DFT results

According to r²SCAN, a Ga atom (bonded to 5 O; 3.87 Å from the defect) at an O vacancy holding two H (charge 0; as two H on metals; the missing O was bonded to 1 In and 2 Ga; nearest metals Ga at 2.0 Å, In at 2.0 Å, Ga at 2.4 Å, Ga at 3.0 Å and Ga at 3.2 Å) in In-Ga-O in the amorphous phase (In:Ga at. ratio 1:5) (remark: such values missed their lab check; a learned potential made the glass) has a ⁷¹Ga quadrupole coupling C_Q (eQV_zz/h) of 11.7 MHz and a quadrupole asymmetry parameter η of 0.69.